With r2SCAN, we obtain for orthorhombic Ir5Mn3(221) surface (Cmmm) (remark: on (221), O next to Ir and Mn, H to Ir) an energy of H2O's fragments side by side in r2SCAN of -1.24 eV.

Calculations on orthorhombic Ga2Pt4Ni(110) surface (Ibam) with r2SCAN (remark: on (110), O next to Ga and Pt, H to Pt) yield an energy of H2O's fragments side by side in r2SCAN of -0.33 eV.

With r2SCAN, we obtain for orthorhombic GaNiCo3Fe2Si(010) surface (Pmn21) (remark: on (010), O next to Co and Fe, H to Co, Fe and Ni) an energy of H2O's fragments side by side in r2SCAN of -0.77 eV.

With r2SCAN, we obtain for FeSi-type MnSi(100) surface (remark: on (100), O next to Mn, H to Si) an energy of H2O's fragments side by side in r2SCAN of -0.43 eV.